DFT results

## electron-impact production of H⁺ from gaseous CuH with neutral Cu and 2 free electrons in the final state
PBE0-D3(BJ)//ωB97X-D3(BJ) results
remark: not checked against measurements
thermochemical onset at 0 K: 16.19 eV

## gas-phase dissociative electron attachment e⁻ + InMe3(PH3) → InMe2(PH3) + CH3⁻
ωB97M-V//ωB97X-D3(BJ) results
remark: not checked against measurements
thermochemical onset at 0 K: 2.76 eV

## gas-phase dissociative electron attachment e⁻ + ZnCl2(NHMe2) → ZnCl(NHMe2) + Cl⁻
PBE0-D3(BJ)//ωB97X-D3(BJ) results
remark: not checked against measurements
thermochemical onset at 0 K: 1.10 eV

## dissociative electron ionisation of an isolated ZrCl3(NH2) molecule into ZrCl2(NH2)⁺, atomic chlorine and 2 outgoing electrons
ωB97M-V//ωB97X-D3(BJ) results
remark: not checked against measurements
thermochemical onset at 0 K: 12.09 eV

## gas-phase dissociative ionization e⁻ + AlF3(SMe2) → AlF2(SMe2)⁺ + F + 2 e⁻
PBE0-D3(BJ)//ωB97X-D3(BJ) results
remark: not checked against measurements
thermochemical onset at 0 K: 12.94 eV

## gas-phase ion-pair formation e⁻ + MoO(acac)2 → Mo(acac)2⁺ + O⁻ + e⁻, acac: acetylacetonato
ωB97M-V//ωB97X-D3(BJ) results
remark: not checked against measurements
thermochemical onset at 0 K: 10.55 eV

## gas-phase dissociative electron attachment e⁻ + MoOCl(OiPr) → MoCl(OiPr) + O⁻
ωB97M-V//ωB97X-D3(BJ) results
remark: not checked against measurements
thermochemical onset at 0 K: 5.16 eV

## gas-phase dissociative ionization e⁻ + nBuNH2 → nPr⁺ (rearranged) + CH2NH2 + 2 e⁻, parent molecule: butylamine
CCSD(T)//ωB97X-D3(BJ) results
thermochemical onset at 0 K: 10.75 eV

## gas-phase dissociative electron attachment e⁻ + PH2(OEt) → PH(OEt) + H⁻
PBE0-D3(BJ)//ωB97X-D3(BJ) results
remark: not checked against measurements
thermochemical onset at 0 K: 2.58 eV

## the gas-phase dissociative electron attachment e⁻ + IrI2 → IrI⁻ + I
PBE0-D3(BJ)//ωB97X-D3(BJ) results
remark: not checked against measurements; includes a large, rough spin-orbit shift; a ground state's spin is unsure
thermochemical onset at 0 K: 0.95 eV

## electron-attachment-induced cleavage of vapor-phase SnH2F2 into neutral SnHF2 and the atomic hydrogen anion
ωB97M-V//ωB97X-D3(BJ) results
remark: not checked against measurements
thermochemical onset at 0 K: 2.32 eV

## appearance of H⁺ from gaseous InH2Cl under electron impact (co-products: InHCl + 2 e⁻)
ωB97M-V//ωB97X-D3(BJ) results
remark: not checked against measurements
thermochemical onset at 0 K: 16.41 eV

## the gas-phase dissociative ionization e⁻ + CH2C≡CH → C2H⁺ + CH2 + 2 e⁻, parent molecule: propargyl radical
B2GP-PLYP-D3(BJ)//ωB97X-D3(BJ) results
remark: not checked against measurements
thermochemical onset at 0 K: 17.82 eV

## gas-phase dissociative ionization e⁻ + Si(OH)3(OEt) → Si(OH)3⁺ + OEt + 2 e⁻
CCSD(T)//ωB97X-D3(BJ) results
remark: not checked against measurements; a structure keeps a stray imaginary mode
thermochemical onset at 0 K: 12.10 eV

## the gas-phase ion-pair formation e⁻ + AsCl2(SH) → AsCl(SH)⁺ + Cl⁻ + e⁻
CCSD(T)//ωB97X-D3(BJ) results
remark: not checked against measurements
thermochemical onset at 0 K: 7.52 eV

## gas-phase dissociative ionization e⁻ + SbH2(OiPr) → SbH(OiPr) + H⁺ + 2 e⁻
PBE0-D3(BJ)//ωB97X-D3(BJ) results
remark: not checked against measurements
thermochemical onset at 0 K: 16.25 eV